popovite (Cu$_{5}$O$_{2}$(AsO$_{4}$)$_{2}$)
functional: r2SCAN+U with independent particles and r2SCAN+U's gap, where absorption reaches 1 per μm
remark: by direct transitions alone, 0.24 eV above the indirect gap
photon energy at which absorption reaches 1 per μm: 1.88 eV

stannite CuZn$_{2}$InS$_{4}$ (space group I-42m)
functional: r2SCAN+rVV10 with independent particles and HSE06's gap, where absorption reaches 1 per μm
photon energy at which absorption reaches 1 per μm: 2.12 eV

α-NaSbS$_{2}$, gap: HSE06, wavelength: 589, thickness: 500
functional: r2SCAN+rVV10 with independent particles and HSE06's gap, where absorption reaches 1 per μm
remark: 0.32 eV above the gap
photon energy at which absorption reaches 1 per μm: 1.72 eV

orthorhombic Hg(OH)F (space group P2$_{1}$2$_{1}$2$_{1}$)
functional: r2SCAN with independent particles and HSE06's gap, where absorption reaches 1 per μm
remark: by direct transitions alone, 0.65 eV above the indirect gap
photon energy at which absorption reaches 1 per μm: 3.48 eV